Simulation summary

Crystal; Space group; Functional; Bulk modulus [GPa]
Fe₅Ga₂Si; C2/m, #12; r2SCAN; 150
LiBa2Ag3Bi4; P-4m2; PBEsol; 48
SnVO₄; Cmmm, #65; r2SCAN; 234
La₄Cu₃Sb₈; I4̄2m, #121; r2SCAN; 67
Bi2SbTe3; P-3m1; r2SCAN+D4; 29
Ca₂SnSe₄; Cmmm, #65; r2SCAN+rVV10; 40
ScCoGa₃; Pm3̄m, #221; r2SCAN; 107
K₂PbO₃; Cmc2₁, #36; r2SCAN; 45
BaAuO₂; C2/m, #12; r2SCAN; 82
LiInSi2O6; C2/c; r2SCAN; 113
NaBa₃PdO₆; R3̄c, #167; r2SCAN; 91
Na₂Sn₄O₉; P3̄c1, #165; r2SCAN; 133
LuPtAl; P6̄2m, #189; r2SCAN; 129
Zn₂SnGeP₄; I4̄, #82; r2SCAN+rVV10; 81
HgCd2S3; Cc; r2SCAN; 60
PbBeGeO₄; Cm, #8; r2SCAN; 82
AuCrS₂; R3̄m, #166; r2SCAN; 87
Nd₂CoS; Cmcm, #63; r2SCAN; 69
Bi₄Te₂Se; R3̄m, #166; LDA; 46
huntite-type PrAl₃(BO₃)₄; -; r2SCAN; 199
ZrVP; Pnma, #62; r2SCAN; 185
BeSnAsP; Cc, #9; r2SCAN+rVV10; 75
CuNpS₂; P2₁/c, #14; r2SCAN; 78
SbAs₃Te₆; P2₁/m, #11; r2SCAN+rVV10; 25
MgCdZn2O4; I-42m; r2SCAN; 131
LiAg₃O₂; Ibam, #72; r2SCAN; 80
La₂Zn₂O₅; Pnma, #62; r2SCAN; 124
NiSbS; P213; r2SCAN; 102
MgGaAlS₄; I4̄, #82; r2SCAN; 45
Mg₂NiO₃; C2/m, #12; r2SCAN+U; 181
SrIrSi₃; I4mm, #107; r2SCAN; 112
OsAl₃; P4₂/mnm, #136; r2SCAN; 134